Calculated properties

r2SCAN+rVV10 run on AgCuSF6 (space group P2_1, #4) finished: magnetization M = 0.00 μ_B/atom
r2SCAN meta-GGA run on VMo2Cr (space group P-3m1, #164) finished: magnetization M = 0.07 μ_B/atom
r2SCAN meta-GGA run on Ti11Mn8SnH8 (space group C2/m) finished: magnetization M = 0.42 μ_B/atom
r2SCAN meta-GGA run on MgScSbO5 (space group P2_1/c, #14) finished: magnetization M = 0.00 μ_B/atom
r2SCAN+U run on NaLi2Cu3Ir2O12 (space group Pn-3) finished: magnetization M = 0.00 μ_B/atom
r2SCAN meta-GGA run on Ag2NbO3 (space group P31m) finished: magnetization M = 0.00 μ_B/atom
r2SCAN meta-GGA run on Mn6RuSn (space group Fm-3m, #225) (remark: the magnetic order is undecided) finished: magnetization M = 0.00 μ_B/atom
r2SCAN+rVV10 run on AlCrO4F (space group Pnma, #62) finished: magnetization M = 0.00 μ_B/atom
r2SCAN+rVV10 run on W2Au3P5 (space group Pmn21) finished: magnetization M = 0.00 μ_B/atom
r2SCAN meta-GGA run on ScMg2Si2 (space group P6_3/mmc, #194) finished: magnetization M = 0.00 μ_B/atom
r2SCAN meta-GGA run on Ga2NbO5 (space group Pca2_1, #29) finished: magnetization M = 0.00 μ_B/atom
r2SCAN+U run on CsAgFeCrV2O9 (space group P2_1/m, #11) (remark: the magnetic order is undecided) finished: magnetization M = 0.13 μ_B/atom